{"compound": "CH₃CH(CH₃)CH₃(a) → CH₃C(CH₃)CH₃(a) + H(a) on the Si-terminated (112) face of the tetragonal polymorph of WSi₂", "method": "RPBE//rev-vdW-DF2", "remark": "not checked against measurements", "reaction energy E_rxn, non-interacting separate adsorbates [eV]": -0.57}
{"compound": "amorphous InGaZnO4 of low density (4.75 g/cm³)", "system": "O atom (neighbours Zn at 1.87 Å (which has 4 O), Zn at 1.99 Å (4 O), Zn at 2.06 Å (5 O), In at 2.24 Å (5 O)), defect-free, quenched sample 3, 1 eV broadening, energy scale calibrated to ZnO's measured peak", "method": "r2SCAN with a full core hole", "remark": "such values missed their lab check; a learned potential made the glass", "photon energy at which the O K-edge absorption cross section first reaches 0.25 Mb [eV]": 531.55, "O K-edge absorption centroid position in the 528–548 eV window [eV]": 538.77, "energy of the 1st of 3 peaks in the oxygen K-edge X-ray absorption spectrum [eV]": 533.9, "photon energy of O K-edge absorption peak 2 of 3 [eV]": 538.0, "energy of the 3rd of 3 absorption maxima at the oxygen K edge [eV]": 542.5}